First-principles data

reaction Rh(C2H4)2(acac)* + H* → Rh(C2H4)2* + Hacac* on Rh(111) precovered with 10.2 H per nm², 1.57 nm² cell, Hacac: acetylacetone (enol), acac: acetylacetonate | harmonic transition-state theory on optB88-vdW//rev-vdW-DF2 (remark: the same calculation in rev-vdW-DF2 missed its lab check on clean surfaces' barriers; only an estimate, as no saddle converged; may be too fast, as any rise to the separated fragments isn't counted) | log10 k_fwd (s⁻¹ per site, unit coverages) at 200 °C: 4.3 | log10 k_fwd (s⁻¹ per site, unit coverages) at 300 °C: 6.3 | log10 k_fwd (s⁻¹ per site, unit coverages) at 400 °C: 7.6